(NH2 + H)/Si(100)-(2×1) (one pair per dimer, all NH2 on one side of the row), surface Si atom (bonded to 3 Si, and to Cl of the adsorbate; 1.7 Å below the adsorbate-free surface's top heavy atom) beside reacted SiH2Cl2 (split into ClH4NSi (with NH2 from the slab, with no bond to the surface) and Cl (on Si)), at a coverage of 0.85/nm² by r2SCAN+rVV10 (remark: other products may be lower) -> d_min(Si–Si) 2.35 Å, maximum Si–Si bond length 2.41 Å, Si(surface)-Cl(adsorbate) bond distance 2.11 Å